{"formula": "In2AlPAs2", "sg": "P3m1", "case": "neutral In vacancy (site 3 of 4), 48-atom cell, from the pure elements", "xc": "AM05", "remark": "doubtful: it includes the strain energy of another functional's geometry", "formation energy E_f [eV]": 2.94}
{"formula": "CaZr2Zn6", "sg": "P6/mmm, No. 191", "case": "neutral zinc monovacancy, 27-atom cell, from the pure elements", "xc": "SevenNet-l3i5 (machine-learned potential)", "remark": "doubtful: the cell's symmetry or starting geometry may have kept it from a lower structure", "formation energy E_f [eV]": 1.28}
{"formula": "Ca2InBi5", "sg": "I4/mmm, No. 139", "case": "neutral indium-on-bismuth antisite defect (next to 8 Bi and 4 Ca), 32-atom cell, from the pure elements", "xc": "PBEsol", "remark": "doubtful", "formation energy E_f [eV]": 0.00}
{"formula": "Hf4FePt", "sg": "P4/mcc, No. 124", "case": "neutral platinum monovacancy, 24-atom cell, from the pure elements", "xc": "r²SCAN+rVV10", "formation energy E_f [eV]": 3.67}
{"formula": "Ti3C2O", "sg": "C2/m, No. 12", "case": "neutral titanium monovacancy (site 1 of 2), 36-atom cell, from the pure elements", "xc": "PBEsol", "formation energy E_f [eV]": 4.98}
{"formula": "CaCuW2O8", "sg": "P-1, No. 2", "case": "neutral oxygen monovacancy (site 3 of 4), 36-atom cell, from the pure elements", "xc": "SOGGA", "remark": "doubtful: it includes the strain energy of another functional's geometry", "formation energy E_f [eV]": 3.02}
{"formula": "BaPd2Ga", "sg": "Pmmn, No. 59", "case": "neutral barium monovacancy, 32-atom cell, from the pure elements", "xc": "HSE06", "remark": "doubtful: it includes the strain energy of another functional's geometry", "formation energy E_f [eV]": 3.08}
{"formula": "Sr2Zn2Sb2O", "sg": "P63/mmc, No. 194", "case": "neutral strontium monovacancy (6-fold site), 42-atom cell, from the pure elements", "xc": "PBEsol", "formation energy E_f [eV]": 3.72}
{"formula": "HCuTlSO5", "sg": "P21/m, No. 11", "case": "neutral oxygen monovacancy (site 1 of 4), 36-atom cell, from the pure elements", "xc": "PBEsol", "remark": "doubtful: two programs disagree under PBEsol", "formation energy E_f [eV]": 3.17}
{"formula": "Cu2HgI4", "sg": "P-42m, No. 111", "case": "neutral mercury-on-iodine antisite defect, 28-atom cell, from the pure elements", "xc": "BLYP", "remark": "doubtful: it includes the strain energy of another functional's geometry", "formation energy E_f [eV]": 1.81}
{"formula": "Nb3SnS6", "sg": "P6322, No. 182", "case": "neutral niobium self-interstitial, 40-atom cell, from the pure elements", "xc": "HSE06", "remark": "doubtful: it includes the strain energy of another functional's geometry", "formation energy E_f [eV]": 1.03}
{"formula": "V3WAl2C2", "sg": "P3m1", "case": "neutral W vacancy, 32-atom cell, from the pure elements", "xc": "MACE-MPA-0 (machine-learned potential)", "formation energy E_f [eV]": 2.83}
{"formula": "Y8As4PSe3", "sg": "R-3m, No. 166", "case": "neutral selenium-on-arsenic antisite defect (site 2 of 2), 32-atom cell, from the pure elements", "xc": "PBEsol", "formation energy E_f [eV]": -0.50}
{"formula": "InGa2P3", "sg": "Pmn21", "case": "neutral Ga-on-P antisite (next to 1 Ga and 3 In), 24-atom cell, from the pure elements", "xc": "LDA", "remark": "doubtful: it includes the strain energy of another functional's geometry", "formation energy E_f [eV]": 1.96}
{"formula": "Au2Ag7InSn2", "sg": "P3m1, No. 156", "case": "neutral gold monovacancy (next to 6 Ag and 6 Au), 48-atom cell, from the pure elements", "xc": "r2SCAN", "formation energy E_f [eV]": 0.72}
{"formula": "Ag2CuSiS4", "sg": "I-4", "case": "neutral Ag vacancy (site 1 of 2), 32-atom cell, from the pure elements", "xc": "r2SCAN", "formation energy E_f [eV]": 1.13}
{"formula": "ZrTi4Fe5", "sg": "P4/mmm, No. 123", "case": "neutral titanium monovacancy (site 1 of 2), 40-atom cell, from the pure elements", "xc": "BEEF-vdW", "remark": "doubtful: it includes the strain energy of another functional's geometry", "formation energy E_f [eV]": 3.95}
{"formula": "Cd2ZnSeTe2", "sg": "I-4m2, No. 119", "case": "neutral tellurium-on-selenium antisite defect, 30-atom cell, from the pure elements", "xc": "HSE06", "remark": "doubtful: it includes the strain energy of another functional's geometry", "formation energy E_f [eV]": 0.38}
{"formula": "La2Sc2Bi2P", "sg": "I4/mmm, No. 139", "case": "neutral lanthanum monovacancy, 35-atom cell, from the pure elements", "xc": "r2SCAN", "formation energy E_f [eV]": 1.88}
{"formula": "Sn2Si4C3Ge3", "sg": "P1", "case": "neutral C vacancy (next to 3 Si), 24-atom cell, from the pure elements", "xc": "PBEsol", "remark": "doubtful: a reported test of magnetic order or of stability may not show what is said of it", "formation energy E_f [eV]": -1.13}
{"formula": "Ti2TaGe2", "sg": "P4/mbm, No. 127", "case": "neutral tantalum monovacancy, 30-atom cell, from the pure elements", "xc": "vdW-DF", "remark": "doubtful: it includes the strain energy of another functional's geometry", "formation energy E_f [eV]": 2.06}
{"formula": "GeSe", "sg": "Cm, No. 8", "case": "neutral copper interstitial, 30-atom cell, Ge-rich", "xc": "HSE06", "remark": "doubtful: it includes the strain energy of another functional's geometry", "formation energy E_f [eV]": 0.92}
{"formula": "Sc5S7", "sg": "C2/m, No. 12", "case": "neutral sulfur monovacancy (site 4 of 4), 36-atom cell, Sc-rich", "xc": "HSE06", "remark": "doubtful: it includes the strain energy of another functional's geometry", "formation energy E_f [eV]": 0.52}
{"formula": "ZrRhAl5", "sg": "P4/mmm, No. 123", "case": "neutral rhodium monovacancy, 28-atom cell, from the pure elements", "xc": "OFR2", "remark": "doubtful: it includes the strain energy of another functional's geometry", "formation energy E_f [eV]": 3.43}